Simulation summary

amorphous In-Zn-O with In:Zn = 1:2, quenched, defect-free, sample ID 6
functional: r2SCAN ΔSCF
remark: such values missed their lab check; a learned potential made the glass
avg. O 1s − In 3d BE separation shift (sample minus In₂O₃ crystal): -0.05 eV
avg. O 1s − Zn 2p BE separation shift (sample minus ZnO crystal): -0.50 eV